As measured, La2O2S (P-3m1) has a density of 5.81 g/cm³ (hexagonal). According to r²SCAN, hexagonal lanthanum oxysulfide in P-3m1, trigonal has a density of 5.72 g/cm³, an energy above competing phases of -121 meV/atom and a cohesive energy of 6.76 eV/atom.

At the linear response in PBEsol level, CsCl-type LuHg in Pm-3m shows an electron-phonon coupling λ of 0.42.

At the r²SCAN+D4 level, Li3ZnNCl2 in R3m shows a density of 2.80 g/cm³ and an energy above competing phases of 73 meV/atom.

At the r²SCAN level, RbGaO2 in Pbca shows an electronic permittivity of 3.05, a lowest optical vibration at Γ of 35 cm⁻¹ and a highest vibration at Γ, with the longitudinal shift of 802 cm⁻¹.